First-principles data

We ran r2SCAN + SOC on electrons in ordered Mg₀.₇₅Zn₀.₂₅O (No. 65) and found that its thermopower S with 1e+18 carriers/cm³ at 600 K is -442 μV/K, its thermopower S with 1e+19 carriers/cm³ at 600 K is -249 μV/K and its thermopower S with 1e+20 carriers/cm³ at 600 K is -90 μV/K.
When holes in Li2TeO4 (P4122) is calculated with HSE06 + SOC (remark: The holes are so heavy that they may hop rather than move in bands, which the calculation assumes), the thermopower S with 1e+18 carriers/cm³ at 600 K is 847 μV/K, the thermopower S with 1e+19 carriers/cm³ at 600 K is 649 μV/K, the thermopower S with 1e+20 carriers/cm³ at 600 K is 451 μV/K and the thermopower S with 1e+21 carriers/cm³ at 600 K is 256 μV/K.
We ran r2SCAN + SOC on holes in AgZn₂AlSe₄ (No. 121) and found that its thermopower S with 1e+18 carriers/cm³ at 600 K is 665 μV/K, its thermopower S with 1e+19 carriers/cm³ at 600 K is 468 μV/K, its thermopower S with 1e+20 carriers/cm³ at 600 K is 282 μV/K and its thermopower S with 1e+21 carriers/cm³ at 600 K is 136 μV/K.
When electrons in Cu₂C₃N₃H₃I₂ (No. 36) is calculated with r2SCAN + SOC (remark: The undoped crystal's own electrons and holes change the coefficient by 10 μV/K or more up to 10¹⁹ per cm³ at 900 K, and the second set's often at heavier doping and lower temperature too. Those values, of which some even have their sign reversed, hang on the gap, and on giving electrons and holes the same relaxation time. r2SCAN usually makes a gap too narrow. HSE06 gives these bands a gap of 2.00 eV), the thermopower S with 1e+18 carriers/cm³ at 600 K is -726 μV/K, the thermopower S with 1e+19 carriers/cm³ at 600 K is -531 μV/K, the thermopower S with 1e+20 carriers/cm³ at 600 K is -334 μV/K and the thermopower S with 1e+21 carriers/cm³ at 600 K is -139 μV/K.